Simulation summary

| formula | symmetry | method | bulk modulus [GPa] | modulus of elasticity in shear [GPa] | E [GPa] |
|---|---|---|---|---|---|
| monoclinic Ba₂S₄Sn | P2₁/c | r2SCAN meta-GGA | 35 | 12 | 33 |
| triclinic ordered Hf₀.₈₇₅Ti₀.₁₂₅O₂ | P1 | r2SCAN meta-GGA | 159 | 102 | 252 |